Simulation summary

[r2SCAN meta-GGA] amorphous In-Zn-O with In:Zn = 1:2, O atom (bonded to 4 Zn; to 5 Zn without the defect; 3.21 Å from the defect) at interstitial H (charge -1; as a hydroxyl; nearest metals Zn at 2.2 Å, Zn at 2.2 Å, Zn at 2.6 Å, In at 2.7 Å and In at 2.9 Å) (remark: such values missed their lab check; a learned potential made the glass; it may ionize in a larger cell; metals trap two of the electrons, and in HSE06 such forms are almost never as stable as charge +1): C_Q(¹⁷O) = 2.51 MHz, quadrupole asymmetry parameter η = 0.37
[HSE06 on r2SCAN geometries] amorphous In-Ga-Zn-O (In:Ga:Zn = 1:3:6), O atom (bonded to 3 Zn; 2.80 Å from the defect) at an O vacancy holding one H (charge -1; as H on metal; the missing O was bonded to 1 Ga and 3 Zn; nearest metals Zn at 1.5 Å, Ga at 1.7 Å, Zn at 2.0 Å, Zn at 2.3 Å and Ga at 3.4 Å) (remark: such values missed their lab check; a learned potential made the glass; metals trap two of the electrons, and in HSE06 such forms are almost never as stable as charge +1): C_Q(¹⁷O) = 4.56 MHz
[r2SCAN meta-GGA] amorphous In-Zn-O with In:Zn = 1:3, O atom (bonded to 1 In and 3 Zn; 2.85 Å from the defect) at an O vacancy (charge +2; the missing O was bonded to 1 In and 2 Zn; nearest metals Zn at 2.2 Å, In at 2.2 Å, Zn at 2.2 Å, Zn at 2.5 Å and Zn at 2.8 Å) (remark: such values missed their lab check; a learned potential made the glass): C_Q(¹⁷O) = -1.85 MHz, quadrupole asymmetry parameter η = 0.79
[r2SCAN meta-GGA] amorphous In-Ga-Zn-O (In:Ga:Zn = 3:2:1), O atom (bonded to 2 In, 1 Ga and 1 Zn; to 1 In, 1 Ga and 1 Zn without the defect; 3.47 Å from the defect) at interstitial H (charge +1; as a hydroxyl; nearest metals In at 2.5 Å, Zn at 2.5 Å, Zn at 2.8 Å, In at 2.9 Å and In at 3.0 Å) (remark: such values missed their lab check; a learned potential made the glass): C_Q(¹⁷O) = 3.10 MHz, quadrupole asymmetry parameter η = 0.74
[r2SCAN with semicore states] amorphous Ga-Zn oxide (Ga:Zn = 5:1), O atom (bonded to 2 Ga and 1 Zn at 1.78 to 2.11 Å), defect-free, quenched sample 4 (remark: such values missed their lab check; a learned potential made the glass): C_Q(¹⁷O) = -4.76 MHz
[LAK on r2SCAN geometries] amorphous In-Ga-O with In:Ga = 2:1, O atom (bonded to 2 In and 1 Ga at 1.87 to 2.11 Å), quenched structure 6, no defects (remark: such values missed their lab check; a learned potential made the glass): C_Q(¹⁷O) = 4.24 MHz
[LAK on r2SCAN geometries] amorphous In-Ga-Zn oxide (In:Ga:Zn = 2:1:2), O atom (bonded to 1 In, 1 Ga and 1 Zn; 2.86 Å from the defect) at interstitial H (charge -1; as H on metal; nearest metals Zn at 1.6 Å, In at 1.9 Å, Ga at 3.4 Å, Zn at 3.5 Å and Zn at 3.5 Å) (remark: such values missed their lab check; a learned potential made the glass; usually not the lowest form at this charge): C_Q(¹⁷O) = 4.14 MHz
[LAK on r2SCAN geometries] amorphous In-Ga oxide (In:Ga = 1:2), O atom (bonded to 3 In and 1 Ga; 3.45 Å from the defect) at interstitial H (charge -1; as a hydroxyl; nearest metals Ga at 2.4 Å, In at 2.8 Å, Ga at 2.9 Å, Ga at 3.1 Å and Ga at 3.4 Å) (remark: such values missed their lab check; a learned potential made the glass; metals trap two of the electrons, and in HSE06 such forms are almost never as stable as charge +1; the sign means little, as η is near 1): C_Q(¹⁷O) = 1.93 MHz
[LAK on r2SCAN geometries] amorphous In-Ga-Zn-O (In:Ga:Zn = 2:1:3), O atom (bonded to 1 In, 2 Ga and 1 Zn; 3.05 Å from the defect) at interstitial H (charge -1; as a hydroxyl; nearest metals Zn at 2.3 Å, In at 2.5 Å, Zn at 2.6 Å, In at 2.8 Å and In at 2.8 Å) (remark: such values missed their lab check; a learned potential made the glass; it may ionize in a larger cell; metals trap two of the electrons, and in HSE06 such forms are almost never as stable as charge +1): C_Q(¹⁷O) = 1.83 MHz
[HSE06 on r2SCAN geometries] amorphous In-Ga oxide (In:Ga = 1:5), O atom (bonded to 1 In and 3 Ga; 3.78 Å from the defect) at interstitial H (charge +1; as a hydroxyl; nearest metals Ga at 2.4 Å, Ga at 2.5 Å, Ga at 2.7 Å, Ga at 2.7 Å and In at 3.5 Å) (remark: such values missed their lab check; a learned potential made the glass; includes a lasting rearrangement of the glass): C_Q(¹⁷O) = 2.68 MHz
[HSE06 on r2SCAN geometries] amorphous In-Ga-Zn-O (In:Ga:Zn = 3:1:1), O atom (bonded to 2 In and 1 Ga; 3.11 Å from the defect) at an O vacancy holding two H (charge 0; as two H on metals; the missing O was bonded to 4 In; nearest metals In at 2.1 Å, In at 2.2 Å, In at 2.4 Å, In at 2.6 Å and In at 3.8 Å) (remark: such values missed their lab check; a learned potential made the glass; the structure isn't a minimum in HSE06): C_Q(¹⁷O) = 4.56 MHz
[r2SCAN meta-GGA] amorphous In-Ga-Zn-O (In:Ga:Zn = 1:4:1), O atom (bonded to 2 Ga and 1 Zn; 2.70 Å from the defect) at interstitial H (charge -1; as a hydroxyl; nearest metals Zn at 2.4 Å, Ga at 2.4 Å, Ga at 2.4 Å, Ga at 2.5 Å and Ga at 2.7 Å) (remark: such values missed their lab check; a learned potential made the glass; metals trap two of the electrons, and in HSE06 such forms are almost never as stable as charge +1; includes a lasting rearrangement of the glass): C_Q(¹⁷O) = 5.40 MHz, quadrupole asymmetry parameter η = 0.29
[r2SCAN meta-GGA] amorphous Ga-Zn-O with Ga:Zn = 1:5, O atom (bonded to 4 Zn; 2.77 Å from the defect) at an O vacancy holding two H (charge +2; as one H on metal and a hydroxyl; the missing O was bonded to 4 Zn; nearest metals Zn at 1.9 Å, Zn at 2.0 Å, Zn at 2.4 Å, Zn at 2.7 Å and Zn at 3.5 Å) (remark: such values missed their lab check; a learned potential made the glass): C_Q(¹⁷O) = 4.26 MHz, quadrupole asymmetry parameter η = 0.42
[r2SCAN with semicore states] amorphous In-Zn-O with In:Zn = 2:1, O atom (bonded to 2 In and 1 Zn at 1.98 to 2.16 Å), quenched structure 4, no defects (remark: such values missed their lab check; a learned potential made the glass): C_Q(¹⁷O) = 5.40 MHz
[HSE06 on r2SCAN geometries] amorphous Ga-Zn-O with Ga:Zn = 2:1, O atom (bonded to 2 Ga and 1 Zn; 3.12 Å from the defect) at interstitial H (charge +1; as a hydroxyl; nearest metals Ga at 2.5 Å, Zn at 2.6 Å, Ga at 3.2 Å, Zn at 3.3 Å and Ga at 3.3 Å) (remark: such values missed their lab check; a learned potential made the glass; includes a lasting rearrangement of the glass): C_Q(¹⁷O) = 5.89 MHz
[HSE06 on r2SCAN geometries] amorphous In-Ga-Zn-O (In:Ga:Zn = 1:1:4), O atom (bonded to 1 In and 3 Zn; 3.79 Å from the defect) at an O vacancy with one H 2.9 Å away (charge -1; as H on metal; the missing O was bonded to 4 Zn; the metals nearest to the vacant site are Zn at 1.1 Å, Zn at 1.6 Å, Zn at 2.2 Å, Zn at 3.2 Å and Zn at 3.3 Å) (remark: such values missed their lab check; a learned potential made the glass; metals trap two of the electrons, and in HSE06 such forms are almost never as stable as charge +1; includes a lasting rearrangement of the glass): C_Q(¹⁷O) = -1.39 MHz
[HSE06 on r2SCAN geometries] amorphous Ga-Zn-O with Ga:Zn = 1:1, O atom (bonded to 2 Ga and 1 Zn; 2.50 Å from the defect) at an O vacancy holding one H (charge -1; as H on metal; the missing O was bonded to 1 Ga and 3 Zn; nearest metals Zn at 1.7 Å, Ga at 1.7 Å, Zn at 1.8 Å, Zn at 2.1 Å and Zn at 3.7 Å) (remark: such values missed their lab check; a learned potential made the glass; it may ionize in a larger cell; metals trap two of the electrons): C_Q(¹⁷O) = -5.58 MHz
[LAK on r2SCAN geometries] amorphous In-Ga-Zn-O (In:Ga:Zn = 2:1:1), O atom (neighbours Zn at 1.90 Å (which has 4 O), Zn at 1.96 Å (4 O), Zn at 1.97 Å (3 O), In at 2.19 Å (6 O); H at 2.14 Å; 2.02 Å from the defect) at an O vacancy with one H 3.1 Å away (charge -1; as H on metal; the missing O was bonded to 1 Ga and 2 Zn; the metals nearest to the vacant site are Zn at 1.6 Å, Ga at 1.6 Å, Zn at 2.2 Å, Zn at 2.6 Å and In at 3.3 Å) (remark: such values missed their lab check; a learned potential made the glass; the structure isn't a minimum in HSE06; it may ionize in a larger cell; metals trap two of the electrons, and in HSE06 such forms are almost never as stable as charge +1): C_Q(¹⁷O) = 2.64 MHz, quadrupole asymmetry parameter η = 0.69
[LAK on r2SCAN geometries] amorphous In-Ga-Zn oxide (In:Ga:Zn = 1:2:1), O atom (bonded to 1 In, 1 Ga and 1 Zn at 1.82 to 2.14 Å), defect-free, quenched sample 5 (remark: such values missed their lab check; a learned potential made the glass): C_Q(¹⁷O) = 4.40 MHz
[LAK on r2SCAN geometries] amorphous In-Ga-Zn oxide (In:Ga:Zn = 2:3:1), O atom (bonded to 1 In, 1 Ga and 1 Zn; 3.54 Å from the defect) at interstitial H (charge -1; as a hydroxyl; nearest metals Zn at 2.4 Å, Ga at 2.6 Å, In at 2.7 Å, In at 2.8 Å and Ga at 3.0 Å) (remark: such values missed their lab check; a learned potential made the glass; it may ionize in a larger cell; metals trap two of the electrons, and in HSE06 such forms are almost never as stable as charge +1): C_Q(¹⁷O) = 3.58 MHz
[r2SCAN meta-GGA] a-InGaZnO4 at a low density of 5.53 g/cm³, O atom (bonded to 2 Ga and 1 Zn; to 1 In, 2 Ga and 1 Zn without the defect; 3.20 Å from the defect) at an O vacancy with one H 2.6 Å away (charge -1; as H on metal; the missing O was bonded to 2 In and 1 Zn; the metals nearest to the vacant site are In at 1.5 Å, In at 1.9 Å, Zn at 3.3 Å, Zn at 3.4 Å and Zn at 3.5 Å) (remark: such values missed their lab check; a learned potential made the glass; the structure isn't a minimum in HSE06; metals trap two of the electrons, and in HSE06 such forms are almost never as stable as charge +1): C_Q(¹⁷O) = 3.60 MHz, quadrupole asymmetry parameter η = 0.51
[HSE06 on r2SCAN geometries] amorphous In-Ga-Zn-O (In:Ga:Zn = 4:1:1), O atom (neighbours In at 2.09 Å (which has 4 O), In at 2.14 Å (5 O), In at 2.19 Å (5 O), In at 2.29 Å (6 O); 2.28 Å from the defect) at an O vacancy (charge +2; the missing O was bonded to 4 In; nearest metals In at 2.2 Å, In at 2.4 Å, In at 2.5 Å, In at 2.7 Å and In at 3.6 Å) (remark: such values missed their lab check; a learned potential made the glass; the sign means little, as η is near 1): C_Q(¹⁷O) = 2.18 MHz, quadrupole asymmetry parameter η = 0.99
[r2SCAN with semicore states] amorphous In-Ga-O with In:Ga = 1:1, O atom (bonded to 3 In and 1 Ga at 1.90 to 2.29 Å), quenched structure 7, no defects (remark: such values missed their lab check; a learned potential made the glass): C_Q(¹⁷O) = 2.02 MHz
[LAK on r2SCAN geometries] amorphous In-Ga-Zn-O (In:Ga:Zn = 1:3:2), O atom (bonded to 1 In and 2 Ga; 3.23 Å from the defect) at an O vacancy (charge +2; the missing O was bonded to 2 In and 1 Ga; nearest metals In at 2.2 Å, Ga at 2.8 Å, In at 3.0 Å, Zn at 3.2 Å and Ga at 3.3 Å) (remark: such values missed their lab check; a learned potential made the glass): C_Q(¹⁷O) = 4.97 MHz
[LAK on r2SCAN geometries] amorphous In-Ga-Zn-O (In:Ga:Zn = 10:1:1), O atom (bonded to 4 In at 2.15 to 2.56 Å), quenched structure 7, no defects (remark: such values missed their lab check; a learned potential made the glass): C_Q(¹⁷O) = 4.52 MHz
[LAK on r2SCAN geometries] amorphous In-Ga-Zn-O (In:Ga:Zn = 3:1:2), O atom (bonded to 1 In and 2 Ga; 3.53 Å from the defect) at interstitial H (charge -1; as a hydroxyl; nearest metals Ga at 2.3 Å, Zn at 2.6 Å, In at 2.7 Å, Ga at 2.8 Å and In at 2.8 Å) (remark: such values missed their lab check; a learned potential made the glass; it may ionize in a larger cell; metals trap two of the electrons, and in HSE06 such forms are almost never as stable as charge +1): C_Q(¹⁷O) = 4.64 MHz
[r2SCAN meta-GGA] amorphous In-Ga-Zn oxide (In:Ga:Zn = 5:1:6), O atom (bonded to 2 In and 2 Zn; 3.29 Å from the defect) at an O vacancy (charge 0; the missing O was bonded to 2 In and 2 Zn; nearest metals In at 1.6 Å, In at 1.9 Å, Zn at 2.3 Å, Zn at 2.7 Å and Zn at 2.9 Å) (remark: such values missed their lab check; a learned potential made the glass): C_Q(¹⁷O) = -2.08 MHz, quadrupole asymmetry parameter η = 0.36
[LAK on r2SCAN geometries] amorphous Ga2O3, O atom (bonded to 3 Ga at 1.90 to 1.92 Å), quenched structure 8, no defects (remark: such values missed their lab check; a learned potential made the glass): C_Q(¹⁷O) = 5.76 MHz
[HSE06 on r2SCAN geometries] amorphous In-Zn oxide (In:Zn = 1:1), O atom (bonded to 2 In and 2 Zn; 3.32 Å from the defect) at an O vacancy (charge +2; the missing O was bonded to 4 In; nearest metals In at 1.7 Å, In at 2.5 Å, In at 2.7 Å, In at 2.7 Å and Zn at 3.5 Å) (remark: such values missed their lab check; a learned potential made the glass; the structure isn't a minimum in HSE06): C_Q(¹⁷O) = -4.22 MHz
[HSE06 on r2SCAN geometries] amorphous In-Ga-O with In:Ga = 3:1, O atom (bonded to 3 In; 2.96 Å from the defect) at an O vacancy (charge +2; the missing O was bonded to 3 In and 1 Ga; nearest metals In at 2.1 Å, In at 2.2 Å, In at 2.6 Å, Ga at 2.6 Å and In at 3.6 Å) (remark: such values missed their lab check; a learned potential made the glass): C_Q(¹⁷O) = 6.05 MHz
[LAK on r2SCAN geometries] amorphous In-Ga-Zn oxide (In:Ga:Zn = 1:1:2), O atom (bonded to 1 In and 2 Zn; to 1 In and 3 Zn without the defect; 1.52 Å from the defect) at interstitial H (charge +1; as a hydroxyl; nearest metals Zn at 2.4 Å, Zn at 2.4 Å, Zn at 2.5 Å, In at 2.7 Å and Zn at 2.8 Å) (remark: such values missed their lab check; a learned potential made the glass; includes a lasting rearrangement of the glass): C_Q(¹⁷O) = 2.50 MHz
[LAK on r2SCAN geometries] amorphous Ga-Zn-O with Ga:Zn = 1:2, O atom (bonded to 1 Ga and 3 Zn; 2.82 Å from the defect) (the lower in coupling of 2 such) at an O vacancy (charge 0; the missing O was bonded to 4 Zn; nearest metals Zn at 1.5 Å, Zn at 1.6 Å, Zn at 1.9 Å, Zn at 2.2 Å and Zn at 3.1 Å) (remark: such values missed their lab check; a learned potential made the glass): C_Q(¹⁷O) = -3.10 MHz